a shorted capacitor of polar (Pca21) Hf0.5Zr0.5O2 (001) between Ti-ended TiN(111) electrodes, 8 cation planes thick, ordered alloy, rock-salt TiN strained to fit the film, abrupt single-domain model, polarization counted from cubic fluorite, with Sc in place of all the outermost cations and 1/2 O removed for each outermost cation at its top interface, at the bottom electrode by r2SCAN+rVV10 (remark: this method missed its lab check; includes any change in the interface's bonding) => effective screening length 0.049 Å